Computed values

r2SCAN run on reduced-density amorphous InGaZnO₄ (ρ = 5.24 g cm⁻³), Ga atom (bonded to 5 O; 3.09 Å from the defect) at an O vacancy holding one H (charge -1; as H on metal; the missing O was bonded to 2 In and 1 Zn; nearest metals In at 1.6 Å, In at 1.8 Å, Zn at 2.2 Å, Zn at 2.6 Å and In at 3.4 Å) (remark: such values missed their lab check; a learned potential made the glass; metals trap two of the electrons, and in HSE06 such forms are almost never as stable as charge +1) finished: quadrupole coupling C_Q of ⁷¹Ga = 12.4 MHz, field-gradient asymmetry η = 0.80